First-principles data

* Sn2Pt2SSe7 (space group P3m1), neutral Se interstitial, 36-atom cell, from the pure elements: PET-MAD-S 1.6 (machine-learned potential) (remark: doubtful: it includes the strain energy of another functional's geometry) E_f 3.07 eV
* Ga7AsSb6 (space group R3m): LDA density of states within about 0.4 eV of the Fermi energy 0.046 states/eV per atom
* ZnGeN2 (space group P21/c): LDA calculated E_g 1.75 eV [measured: ZnGeN2 (Pna21): band gap = 3.4 eV (vapor-liquid-solid grown, photoluminescence)]
* WSeTe (space group P-6m2, #187), Bi-for-Se substitution (BiSe), site fraction 1/8: PBE+D3(BJ) a 3.399 Å, c lattice constant 13.28 Å, mean distance between the dopant and its 3 nearest neighbours 2.841 Å, volume change per atom 1.365 %
* Ta₄Mo₂SiCN₄ (space group Imm2, #44): PET-OMat-S (machine-learned potential) enthalpy of formation -0.49 eV per atom
* TaNbS₂F₄ (space group P4/mmm, #123), neutral Nb-on-Ta antisite defect (NbTa), 32-atom supercell, referenced to the pure elements: LDA (remark: doubtful: it includes the strain energy of another functional's geometry) E_f -0.16 eV
* TaNbCN (space group P3m1, #156), at a (0001) biaxial strain of -2.4%, indices referred to the ordered structure's axes: PBE density of states within about 0.4 eV of the Fermi energy 0.532 states/eV per atom
* AlAsO₄ (space group I-4, #82): r²SCAN0 calculated E_g 7.53 eV
* TiN (space group P63/mmc): PBE density of states within about 0.4 eV of the Fermi energy 0.368 states/eV per atom
* HfTiO₄ (1 0 0) surface (space group Pmn2₁, #31), t_film = 5.9 Å: PBE surface energy σ 0.32 J m⁻²
* tetragonal rutile VO₂ (1 0 0) surface, t_film = 9.2 Å: PBE surface energy σ 0.45 J m⁻²
* t-BaSnF₄, 2D form, number of layers: 2: PBEsol+D3(BJ) cleaving energy 0.55 J m⁻²
* Mg3Zn2O5 (space group C2/m), (100) surface, 8.7 Å film: PBE (remark: doubtful: it includes the strain energy of another functional's geometry) surface energy σ 2.53 J m⁻²
* La₅Pb₃ (space group P6₃/mcm, #193), Al-for-Pb substitution (AlPb), site fraction 1/12: r2SCAN a 9.559 Å, c lattice constant 7.154 Å, mean distance between the dopant and its 11 nearest neighbours 3.568 Å, volume change per atom -0.405 %
* In2ScAlO6 (space group P-6m2), Cl substituting for O (next to 1 Al), 1 in 18: PBEsol ΔE_sub 4.41 eV
* Y₄P₂S₃ (space group P-43m, #215): GW (G0W0 from PBE) calculated E_g 0.65 eV
* tetragonal LaC₂ (space group I4/mmm, #139): PBE a 3.951 Å, c lattice constant 6.575 Å, crystallographic density D_x 5.271 g/cm^3, average nearest-neighbor distance 1.743 Å, shortest interatomic distance 1.295 Å [measured: a = 3.92, c = 6.56 Å (CaC2 type, tetragonal), density = 5290 kg/m³ (CaC2 type)]
* NbWHf2O8 (space group Pm): r²SCAN+rVV10 density of states within about 0.4 eV of the Fermi energy 0.360 states/eV per atom
* CaCdBr₄ (space group P2/m, #10), 2D form, number of layers: 3: PBE+D3(BJ) electron affinity (EA) 4.16 eV
* SbPO4 (space group P21/m), (010) surface, 10.9 Å film: r2SCAN (remark: doubtful: it includes the strain energy of another functional's geometry) surface energy σ 0.17 J m⁻²
* LaSi₂NbO₈ (1 0 0) surface (space group I-4m2, #119), t_film = 10.4 Å: SevenNet-l3i5 (machine-learned potential) surface energy σ 0.39 J m⁻²
* Co₂ZrSi₂ (1 0 0) surface (space group I4/mmm, #139), t_film = 5.6 Å: PBE (remark: doubtful: it includes the strain energy of another functional's geometry) surface energy σ 2.55 J m⁻²
* SnSi2C3 (space group Cm), P substituting for Si (site 1 of 4), 1 in 8: r²SCAN+D3(BJ) ΔE_sub 2.09 eV
* TaNbN₂ (0 1 0) surface (space group Imm2, #44), t_film = 7.2 Å: HSE06 calculated E_g 0.00 eV